First-principles data

B2GP-PLYP-D3(BJ)//ωB97X-D3(BJ) gives the gas-phase dissociative ionization e⁻ + WF3Cl3 → WF2Cl3 + F⁺ + 2 e⁻ (remark: not checked against measurements) a reaction threshold energy from thermochemistry at 0 K of 21.54 eV.

B2GP-PLYP-D3(BJ)//ωB97X-D3(BJ) predicts that the gas-phase dissociative electron attachment e⁻ + Sb(OEt)3 → Sb(OEt)2⁻ + OEt (remark: not checked against measurements; a structure keeps a stray imaginary mode) has a reaction threshold energy from thermochemistry at 0 K of 2.11 eV.

B2GP-PLYP-D3(BJ)//ωB97X-D3(BJ) gives the gas-phase ion-pair formation e⁻ + i-C3F7 → C3F6⁺ + F⁻ + e⁻ (parent molecule: heptafluoroisopropyl radical) (remark: not checked against measurements) a reaction threshold energy from thermochemistry at 0 K of 9.83 eV.

PBE0-D3(BJ)//ωB97X-D3(BJ) predicts that the gas-phase ion-pair formation e⁻ + SnCp(OH) → Sn(OH)⁺ + Cp⁻ + e⁻ (remark: not checked against measurements) has a reaction threshold energy from thermochemistry at 0 K of 7.68 eV.

CCSD(T)//ωB97X-D3(BJ) gives the gas-phase dissociative ionization e⁻ + toluene → C7H7 (SMILES Cc1[c]cccc1) + H⁺ + 2 e⁻ a reaction threshold energy from thermochemistry at 0 K of 18.39 eV.

B2GP-PLYP-D3(BJ)//ωB97X-D3(BJ) predicts that the gas-phase EI fragmentation pathway Ti(NH2)2 + e⁻ → [Ti(NH2)]⁺ + NH2 + 2e⁻ (remark: not checked against measurements) has a reaction threshold energy from thermochemistry at 0 K of 10.28 eV.

PBE0-D3(BJ)//ωB97X-D3(BJ) gives the gas-phase ion-pair formation e⁻ + AsO2H → AsO2⁺ + H⁻ + e⁻ (remark: not checked against measurements) a reaction threshold energy from thermochemistry at 0 K of 12.47 eV.

PBE0-D3(BJ)//ωB97X-D3(BJ) predicts that the gas-phase ion-pair dissociation e⁻ + CH2ClBr → CHClBr⁺ + H⁻ + e⁻ (remark: not checked against measurements) has a reaction threshold energy from thermochemistry at 0 K of 11.55 eV.

r²SCAN-D4//ωB97X-D3(BJ) gives the gas-phase dissociative ionization e⁻ + Co(CO)(NO)(OH2) → Co(CO)(NO) + H2O⁺ + 2 e⁻ (remark: not checked against measurements) a reaction threshold energy from thermochemistry at 0 K of 13.25 eV.

ωB97M-V//ωB97X-D3(BJ) gives electron-impact cracking of ZrF3(OH) gas to ZrF2(OH)⁺ + F + 2e⁻ (remark: not checked against measurements) a reaction threshold energy from thermochemistry at 0 K of 14.02 eV.

CCSD(T)//ωB97X-D3(BJ) gives the gas-phase dissociative ionization e⁻ + GaMeCl → GaMe⁺ + Cl + 2 e⁻ (remark: not checked against measurements) a reaction threshold energy from thermochemistry at 0 K of 10.74 eV.

CCSD(T)//ωB97X-D3(BJ) predicts that the gas-phase dissociative electron attachment e⁻ + SiCl2(NMe2) → SiCl(NMe2)⁻ + Cl (remark: not checked against measurements) has a reaction threshold energy from thermochemistry at 0 K of 2.41 eV.

PBE0-D3(BJ)//ωB97X-D3(BJ) gives electron-impact dissociative attachment of RhBr4 gas forming RhBr3 and Br⁻ (remark: not checked against measurements; a ground state's spin is unsure) a reaction threshold energy from thermochemistry at 0 K of -1.47 eV.

r²SCAN-D4//ωB97X-D3(BJ) predicts that the gas-phase dissociative ionization e⁻ + SnH(vinyl) → Sn(vinyl)⁺ + H + 2 e⁻ (remark: not checked against measurements) has a reaction threshold energy from thermochemistry at 0 K of 9.36 eV.

ωB97M-V//ωB97X-D3(BJ) gives dissociative electron ionisation of an isolated InCl2(NC4H8) molecule giving neutral InCl(NC4H8), Cl⁺ and 2 outgoing electrons (ligand: pyrrolidino) (remark: not checked against measurements) a reaction threshold energy from thermochemistry at 0 K of 16.63 eV.

r²SCAN-D4//ωB97X-D3(BJ) predicts that the gas-phase dissociative ionization e⁻ + BMe2(iPr) → BMe(iPr)⁺ + CH3 + 2 e⁻ (remark: not checked against measurements) has a reaction threshold energy from thermochemistry at 0 K of 10.01 eV.

r²SCAN-D4//ωB97X-D3(BJ) gives the gas-phase dissociative electron attachment e⁻ + BMe2(NHMe) → BMe2 + NHMe⁻ (remark: not checked against measurements) a reaction threshold energy from thermochemistry at 0 K of 4.96 eV.

ωB97M-V//ωB97X-D3(BJ) gives the gas-phase dissociative ionization e⁻ + CF2Br → CFBr⁺ + F + 2 e⁻ (remark: not checked against measurements) a reaction threshold energy from thermochemistry at 0 K of 13.83 eV.

r²SCAN-D4//ωB97X-D3(BJ) predicts that the gas-phase dissociative ionization e⁻ + Mo(CO)2(CNMe) → Mo(CO)2⁺ + CNMe + 2 e⁻ (CNMe: methyl isocyanide) (remark: not checked against measurements) has a reaction threshold energy from thermochemistry at 0 K of 10.01 eV.

ωB97M-V//ωB97X-D3(BJ) gives the gas-phase dissociative ionization e⁻ + TiCpMe3 → TiMe3⁺ + Cp + 2 e⁻ (remark: not checked against measurements) a reaction threshold energy from thermochemistry at 0 K of 10.65 eV.

r²SCAN-D4//ωB97X-D3(BJ) predicts that the gas-phase ion-pair formation e⁻ + B(allyl)Me2 → BMe2⁺ + allyl⁻ + e⁻ (remark: not checked against measurements) has a reaction threshold energy from thermochemistry at 0 K of 9.09 eV.

CCSD(T)//ωB97X-D3(BJ) gives the gas-phase EI fragmentation pathway BH3(CO) + e⁻ → [BH3]⁺ + CO + 2e⁻ (remark: not checked against measurements) a reaction threshold energy from thermochemistry at 0 K of 12.93 eV.

CCSD(T)//ωB97X-D3(BJ) predicts that dissociative electron capture by gaseous WI2 to give WI⁻ and atomic iodine (remark: not checked against measurements; includes a large, rough spin-orbit shift; a ground state's spin is unsure) has a reaction threshold energy from thermochemistry at 0 K of 1.37 eV.

r²SCAN-D4//ωB97X-D3(BJ) predicts that the electron-impact fragmentation of Hf(NH2)2 gas into the positive ion Hf(NH2)⁺ and the negative ion NH2⁻ (remark: not checked against measurements; the spin-orbit correction may lower a closed shell slightly too much) has a reaction threshold energy from thermochemistry at 0 K of 9.85 eV.

ωB97M-V//ωB97X-D3(BJ) predicts that the gas-phase dissociative ionization e⁻ + HfCpBr2 → HfCpBr + Br⁺ + 2 e⁻ (remark: not checked against measurements; a ground state's spin is unsure; spin-contaminated) has a reaction threshold energy from thermochemistry at 0 K of 16.15 eV.

CCSD(T)//ωB97X-D3(BJ) predicts that the gas-phase dissociative electron attachment e⁻ + GaMe2Br → GaMe2 + Br⁻ (remark: not checked against measurements) has a reaction threshold energy from thermochemistry at 0 K of 0.88 eV.

B2GP-PLYP-D3(BJ)//ωB97X-D3(BJ) predicts that the gas-phase dissociative ionization e⁻ + Te(iPr)2 → Te(iPr)⁺ + iPr + 2 e⁻ (remark: not checked against measurements) has a reaction threshold energy from thermochemistry at 0 K of 10.07 eV.

r²SCAN-D4//ωB97X-D3(BJ) predicts that electron-impact dissociative attachment of SiF2I2 gas forming SiF2I and I⁻ (remark: not checked against measurements) has a reaction threshold energy from thermochemistry at 0 K of 0.08 eV.

ωB97M-V//ωB97X-D3(BJ) predicts that the gas-phase dissociative electron attachment e⁻ + AlMe2(OMe) → AlMe2 + OCH3⁻ (remark: not checked against measurements) has a reaction threshold energy from thermochemistry at 0 K of 3.58 eV.

B2GP-PLYP-D3(BJ)//ωB97X-D3(BJ) gives dissociative electron capture by gaseous IrOI to give IrO⁻ and atomic iodine (remark: not checked against measurements; a ground state's spin is unsure) a reaction threshold energy from thermochemistry at 0 K of 0.87 eV.

PBE0-D3(BJ)//ωB97X-D3(BJ) predicts that the gas-phase ion-pair formation e⁻ + EtCp → C5H4⁻ (SMILES [C]1C=CC=C1) + C2H5⁺ + e⁻ (parent molecule: ethylcyclopentadienyl radical) (remark: not checked against measurements) has a reaction threshold energy from thermochemistry at 0 K of 10.83 eV.

r²SCAN-D4//ωB97X-D3(BJ) predicts that the gas-phase dissociative ionization e⁻ + SiH2(NEt2)2 → SiH(NEt2)2⁺ + H + 2 e⁻ (remark: not checked against measurements) has a reaction threshold energy from thermochemistry at 0 K of 9.00 eV.